Calculations on the band of the Si-O stretch of OH bonded to Si (the lower in wavenumber of 2 such; one mode per cell) at the reacting site after the step O-H* + SiMe2(NMe2)2 → O-SiMe(NMe2)2* + CH4 on (101) surface of α-cristobalite SiO2 with 4.9 Q³ silanols/nm² (1.6 nm² supercell) with r2SCAN+rVV10 (remark: the product may have lower forms) yield an average length of the bonds undergoing the stretching vibration of 1.632 Å and a Cartesian spring constant between the bonded atoms along the internuclear axis of 25.6 eV/Å².
With r2SCAN+rVV10, we obtain for the band of the symmetric N-C stretch of CH2 bonded to C and N (mixed with the antisymmetric Hf-N stretch of N bonded to two C and Hf; skeletal bend at N bonded to two C and Hf; the lower in wavenumber of 2 such; one mode per cell) at the reacting site after the step Si-H* + Hf(NEt2)4 → Si-Hf(NEt2)3* + HNEt2 on Si(100)-(2×1), with one H on each dimer atom (1.2 nm² cell) (remark: the product may have lower forms) an average length of the bonds undergoing the stretching vibration of 1.452 Å, a Cartesian spring constant between the bonded atoms along the internuclear axis of 18.8 eV/Å² and a proportion of the band due to the named motion of 21 %.
Calculations on the band of the Ti-O stretch of OH bonded to Ti (mixed with the bend of OH bonded to Ti; torsion of OH bonded to Ti; the higher in wavenumber of 2 such; 4 modes per cell) on anatase TiO2(001) with a terminal OH density of 4.7 nm⁻² (1.3 nm² supercell) with DFT (PBEsol) (remark: the real surface's full reconstruction is left out) yield an average length of the bonds undergoing the stretching vibration of 1.772 Å.
With rev-vdW-DF2, we obtain for the band of the O-H stretch of hydrogen-bonded OH bonded to Al, Ga and In (one mode per cell) at the reacting site after the step O-H* + O-AlMe2* → (O)2AlMe* + CH4 (earlier: AlMe3 monomer binds at O-H and loses Me as CH4) on a-InGaZnO4 terminated by OH at an areal density of 6.9 nm⁻² (1.2 nm² supercell) (remark: one small patch, and a learned potential made the glass; the product may have lower forms) an average length of the bonds undergoing the stretching vibration of 1.010 Å.
Calculations on the band of the Zn-O stretch of O bonded to Mo and Zn (mixed with the Zn-O stretch of O bonded to Mo and three Zn; one mode per cell) at the reacting site after the step MoO2Cl2 → MoO2Cl* + Cl* on clean (10-10) facet of wurtzite ZnO (1.3 nm² supercell) with DFT (PBEsol) (remark: the product may have lower forms) yield an average length of the bonds undergoing the stretching vibration of 1.987 Å.
Calculations on the band of the N-H stretch of weakly hydrogen-bonded NH2 bonded to Si (one mode per cell) at the reacting site before the step N-HfCl2(NH2)* + NH3 → N-HfCl(NH2)2* + HCl (earlier: HfCl4 binds at N-H and loses Cl as HCl, then NH3 replaces the grafted group's Cl with NH2, releasing HCl) on β-Si3N4(0001) with 6.0 NH2 and 6.0 NH per nm² (1.5 nm² cell) with rev-vdW-DF2 yield an average length of the bonds undergoing the stretching vibration of 1.031 Å.
Calculations on the band of the C-C stretch of CH3 bonded to C (one mode per cell) at the reacting site before the step Et* + H* → C2H6 (earlier: C2H6 dissociates at a bond to H) on pristine Ir(111) (1.0 nm² supercell) with r2SCAN+rVV10 yield an average length of the bonds undergoing the stretching vibration of 1.512 Å and a Cartesian spring constant between the bonded atoms along the internuclear axis of 19.0 eV/Å².
Calculations on the band of the antisymmetric Hf-O stretch of OH bonded to two Hf (mixed with the bend of OH bonded to two Hf; symmetric Hf-O stretch of OH bonded to two Hf; 3 modes per cell) at the reacting site before the step O-H* + MoO2Cl2 → O-MoO2Cl* + HCl on hydroxyl-covered monoclinic HfO2(001) with 7.6 bridged OH groups per nm² (1.1 nm² supercell) with rev-vdW-DF2 yield an average length of the bonds undergoing the stretching vibration of 2.154 Å.
Calculations on the band of the antisymmetric Ga-N stretch of N bonded to three Ga and Mo (the highest in wavenumber of 3 such; one mode per cell) at the reacting site after the step MoO2Cl2 → MoO2Cl* + Cl* on bare GaN(10-10) (1.0 nm² supercell) with rev-vdW-DF2 (remark: the product may have lower forms) yield an average length of the bonds undergoing the stretching vibration of 1.997 Å.
Calculations on the band of the C-H stretch of CH3 bonded to C (the highest in wavenumber of 3 such; 2 modes per cell) at the reacting site after the step Cu(acac)2 → Cu(acac)* + acac* on pristine Ru(0001) (1.0 nm² supercell) with r2SCAN+rVV10 (remark: the product may have lower forms) yield an average length of the bonds undergoing the stretching vibration of 1.098 Å and a Cartesian spring constant between the bonded atoms along the internuclear axis of 28.8 eV/Å².
Calculations on the band of the antisymmetric C-H stretch of CH3 bonded to N (mixed with the symmetric C-H stretch of CH3 bonded to N; the lower in wavenumber of 2 such; 6 modes per cell) at the reacting site after the step Hf(NMe2)4 → Hf(NMe2)3* + NMe2* on pristine Al(111) (1.1 nm² supercell) with rev-vdW-DF2 (remark: the product may have lower forms) yield an average length of the bonds undergoing the stretching vibration of 1.112 Å.
Calculations on the band of the Al-N stretch of NH bonded to Al and Hf (one mode per cell) at the reacting site after the step N-H* + Hf(NMe2)4 → N-Hf(NMe2)3* + HNMe2 on AlN(10-10) surface with each top-layer Al capped by one NH2 and each top-layer N by one H (0.9 nm² supercell) with rev-vdW-DF2 (remark: the product may have lower forms) yield an average length of the bonds undergoing the stretching vibration of 1.824 Å.
Calculations on the band of the Mo-Cl stretch of Cl bonded to Mo (mixed with the skeletal bend at Mo bonded to Cl, Ge and two O; one mode per cell) at the reacting site after the step Ge-H* + MoO2Cl2 → Ge-MoO2Cl* + HCl on Ge(111) with each topmost Ge atom capped by a single H (1.2 nm² supercell) with r2SCAN+rVV10 (remark: the product may have lower forms) yield an average length of the bonds undergoing the stretching vibration of 2.259 Å and a Cartesian spring constant between the bonded atoms along the internuclear axis of 16.0 eV/Å².
Calculations on the band of the antisymmetric W-O stretch of O bonded to Mo and three W (one mode per cell) at the reacting site after the step MoO2Cl* → MoO2* + Cl* (earlier: MoO2Cl2 dissociates at its bond to Cl) on pristine W(110) (1.1 nm² supercell) with DFT (PBEsol) (remark: other bonds also changed, which the equation doesn't show; the product may have lower forms) yield an average length of the bonds undergoing the stretching vibration of 2.157 Å.
With r2SCAN+rVV10, we obtain for the band of the In-C stretch of CH3 bonded to In (one mode per cell) at the reacting site after the step InMe3 → InMe2* + Me* on pristine Mo(110) (1.1 nm² supercell) (remark: the product may have lower forms) an average length of the bonds undergoing the stretching vibration of 2.157 Å and a Cartesian spring constant between the bonded atoms along the internuclear axis of 9.3 eV/Å².
With rev-vdW-DF2, we obtain for the band of the O-H stretch of OH bonded to two Al (the lower in wavenumber of 2 such; one mode per cell) at the reacting site before the step O-H* + Ru(EtCp)2 → O-Ru(EtCp)* + EtCpH on hydroxylated α-Al2O3(0001), with 15.3 bridging OH per nm² (1.4 nm² cell) an average length of the bonds undergoing the stretching vibration of 0.972 Å.